PET-OMAD-S (machine-learned potential) gives HfScSi₄Ti₂ (Pm, #6) (remark: without LO-TO splitting) a highest-frequency Γ mode without LO–TO splitting of 430 cm^-1.
PBE+D3(BJ) gives Al₄As₃P (Pmm2, #25) ((001) biaxial strain, ε∥ = +3%, ε⊥ = 0) a computed band gap of 1.38 eV.
optB88-vdW predicts that C₃Pt₂Si₃Sn₂ (P3m1, #156) (+2.4% biaxial strain parallel to (11-20)) has a density of states within about 0.2 eV of the Fermi energy of 0.305 states/eV per atom.
PBE gives Cu2PtNi (P3m1) a magnetic moment per atom of 0.13 μ_B/atom.
Measurements on NTi (Fm-3m) find a density of 5.39 g/cm³ and a = 4.234 Å (rock salt (B1), powder, X-ray diffraction). PBE predicts that rock-salt NTi (Fm-3m, #225) has a ρ_calc of 5.363 g/cm^3, a mean distance to the closest neighbouring atom of 2.124 Å, a unit-cell parameter a of 4.247 Å and an average Ti-site bond length (6 nearest neighbors) of 2.124 Å.
PBEsol predicts that CoCu₂MnO₄ (I-4m2, #119) (-1% biaxial strain parallel to (001)) has a cell volume per atom of 9.3 Å³ per atom.
PBEsol gives WRuIrCo (Pmmm) (+1.5% uniaxial strain along [100]) a cell volume per atom of 13.3 Å³ per atom.
non-SCC DFTB (tight binding) gives cubic diamond (C) (-0.75% biaxial strain parallel to (111)) a total energy per atom referenced to zero strain of 2.787 meV/atom and a half-trace of the in-plane stress tensor (compression negative) of -10.68 GPa.
PBE predicts that GaInPSb (R3m, #160) (pressurized to 3 GPa) (remark: doubtful: the gap is so narrow that the bands may be inverted) has a me* of 0.05 m_0.
PET-MAD-S 1.6 (machine-learned potential) predicts that SSn (P6₃/mmc, #194) has a ΔE (vs. Cmcm phase) of 126.6 meV/atom.
r2SCAN gives Cd2AsI (P-6m2) (at 1 GPa) a ΔV/V of -2.141 %.
CHGNet 0.3.0 (machine-learned potential) gives Al₃CoNi₂ (P4/mmm, #123) ((001) biaxial strain, ε∥ = +2%, ε⊥ = 0) a total energy per atom referenced to zero strain of 10.22 meV/atom and a half-trace of the in-plane stress tensor (compression negative) of 6.535 GPa.